Simulation summary

Formula & Space group & Method & Remark & Energy relative to hcp [meV/atom] \\
\hline
body-centered cubic Ru & - & DFT-r2SCAN & doubtful: it includes the strain energy of another functional's geometry & 672.3 \\
Ti & Fm-3m & RPBE & doubtful: it includes the strain energy of another functional's geometry & 60.00 \\
Ag & Fm-3m & TPSS & doubtful: it includes the strain energy of another functional's geometry & -2.20 \\
Hf & P6/mmm & PBE+SOC & doubtful: it includes the strain energy of another functional's geometry & 48.95 \\